Calculated properties

Within PBE, bismuth replacing selenium (Bi<sub>Se</sub>) (next to 4 Cd) in Cd<sub>2</sub>Se<sub>2</sub>TeZn in P3m1, No. 156 (12.5% Bi) (remark: doubtful: the moment doesn't fit the electron count, so bands are partly filled on this k-mesh) is found to have a net spin moment of the cell of 0.760 μB and a largest spin moment on one atom of 0.215 μB.
A neutral indium interstitial (In<sub>i</sub>) in InO<sub>7</sub>ScSi<sub>2</sub> in C2, No. 5 (33-atom cell) was studied in PBEsol, where its net spin moment of the cell equals 1 μB and its largest spin moment on one atom equals 0.068 μB.
A neutral vacancy on the zinc sublattice (V<sub>Zn</sub>) in BeSe<sub>2</sub>Zn in R3m, No. 160 (28-atom cell) was studied in r²SCAN (remark: doubtful), where its net spin moment of the cell equals 0.154 μB and its largest spin moment on one atom equals 0.060 μB.
Within HSE06, gallium replacing tin (Ga<sub>Sn</sub>) in rhombohedral K<sub>2</sub>O<sub>3</sub>Sn<sub>2</sub> in R-3m, No. 166 (1 in 8) (remark: doubtful) is found to have a net spin moment of the cell of 1 μB.
Cd substituting for In (site 2 of 2) in InGaP2 in R3m (under -1% of biaxial strain in the (0001) plane ({111} on the underlying cubic axes), 1 in 8) was studied in PBE (remark: doubtful: the moment doesn't fit the electron count, so bands are partly filled on this k-mesh), where its net spin moment of the cell equals 0.528 μB and its largest spin moment on one atom equals 0.054 μB.
Within PBE, Bi substituting for Te in HgTeWO6 in P-421m (1 in 4) is found to have a net spin moment of the cell of 0.994 μB and a largest spin moment on one atom of 0.091 μB.
A neutral Ge vacancy in a sheet of SnGeS4 (24-atom cell) was studied in LAK, where its net spin moment of the cell equals 2 μB and its largest spin moment on one atom equals 0.421 μB.
Within PBEsol, Sn substituting for P (site 1 of 2) in Al5P2As2Sb in Imm2 (1 in 6) (remark: doubtful) is found to have a net spin moment of the cell of 0.390 μB and a largest spin moment on one atom of 0.035 μB.
Tin replacing bismuth (Sn<sub>Bi</sub>) in a sheet of BiS<sub>3</sub>Sb (1 in 4) was studied in PBEsol (remark: doubtful: the moment doesn't fit the electron count, so bands are partly filled on this k-mesh), where its net spin moment of the cell equals 0.778 μB and its largest spin moment on one atom equals 0.154 μB.
Within r²SCAN, bromine replacing selenium (Br<sub>Se</sub>) (next to 3 Bi) in a sheet of Bi<sub>3</sub>SbSe<sub>3</sub>Te<sub>3</sub> (1 in 6) (remark: doubtful) is found to have a net spin moment of the cell of 0.333 μB and a largest spin moment on one atom of 0.026 μB.
Within LDA, a neutral H vacancy in RbMgH3 in Pm-3m (40-atom cell) is found to have a net spin moment of the cell of 0.961 μB and a largest spin moment on one atom of 0.035 μB.
Within PBE, Ca substituting for K in KMgP in Cmme (under -4.5% of biaxial strain in the (110) plane (on the ordered crystal's own axes), 1 in 8) (remark: doubtful) is found to have a net spin moment of the cell of 0.000 μB and a largest spin moment on one atom of 0.000 μB.
A neutral Zn vacancy (site 1 of 3) in MgZn3O4 in P3m1 (32-atom cell) was studied in WC (remark: doubtful: the moment doesn't fit the electron count, so bands are partly filled on this k-mesh), where its net spin moment of the cell equals 1.751 μB and its largest spin moment on one atom equals 0.225 μB.
Indium replacing cadmium (In<sub>Cd</sub>) (site 6 of 8) in ordered CdSe<sub>0.375</sub>Te<sub>0.625</sub> in Pm, No. 6 (6.25% In) was studied in r²SCAN (remark: doubtful: the moment doesn't fit the electron count, so bands are partly filled on this k-mesh), where its net spin moment of the cell equals 0.672 μB and its largest spin moment on one atom equals 0.138 μB.
A neutral Zr vacancy in ZrO2 in P42/nmc (24-atom cell) was studied in PBEsol (remark: doubtful), where its net spin moment of the cell equals 4 μB.
Within PBE+D3(BJ), bromine replacing tellurium (Br<sub>Te</sub>) (next to 3 Mn) in Bi<sub>2</sub>MnTe<sub>4</sub> in R-3m, No. 166 (1 in 16) (remark: doubtful: the moment doesn't fit the electron count, so bands are partly filled on this k-mesh) is found to have a net spin moment of the cell of 19.34 μB and a largest spin moment on one atom of 4.139 μB.
Tin replacing indium (Sn<sub>In</sub>) in Ga<sub>3</sub>InSSe<sub>3</sub> in P3m1, No. 156 (1 in 4) was studied in LDA (remark: doubtful), where its net spin moment of the cell equals 0.002 μB and its largest spin moment on one atom equals 0.000 μB.
Within LDA, a neutral hydrogen interstitial (H<sub>i</sub>) in Al<sub>5</sub>GaN<sub>6</sub> in Cm, No. 8 (36-atom cell) is found to have a net spin moment of the cell of 0.926 μB and a largest spin moment on one atom of 0.237 μB.
Within r2SCAN+rVV10, a neutral vacancy on the phosphorus sublattice (V<sub>P</sub>) in B<sub>2</sub>NP in R3m, No. 160 (28-atom cell) is found to have a net spin moment of the cell of 1 μB and a largest spin moment on one atom of 0.388 μB.
Within PBEsol+D3, a neutral vacancy on the indium sublattice (V<sub>In</sub>) in Al<sub>2</sub>GaInO<sub>6</sub> in R3, No. 146 (40-atom cell) is found to have a net spin moment of the cell of 3 μB and a largest spin moment on one atom of 0.506 μB.
A neutral vacancy on the bromine sublattice (V<sub>Br</sub>) (3-fold site) in strontium bromide (SrBr<sub>2</sub>) in Pnma, No. 62 (24-atom cell) was studied in PBE, where its net spin moment of the cell equals 1 μB and its largest spin moment on one atom equals 0.030 μB.
Oxygen replacing nitrogen (O<sub>N</sub>) in BaCa<sub>2</sub>NSb in P4/mmm, No. 123 (12.5% O) was studied in PBEsol (remark: doubtful), where its net spin moment of the cell equals 0.000 μB and its largest spin moment on one atom equals 0.000 μB.
A neutral vacancy on the aluminum sublattice (V<sub>Al</sub>) (site 2 of 3) in ordered In<sub>0.5</sub>Al<sub>1.5</sub>O<sub>3</sub> in R3, No. 146 (40-atom cell) was studied in WC, where its net spin moment of the cell equals 3 μB and its largest spin moment on one atom equals 0.235 μB.
Within PBE, a neutral vacancy on the aluminum sublattice (V<sub>Al</sub>) (site 1 of 2) in Al<sub>2</sub>GaN<sub>3</sub> in Cmc2<sub>1</sub>, No. 36 (48-atom cell) is found to have a net spin moment of the cell of 3.001 μB and a largest spin moment on one atom of 0.430 μB.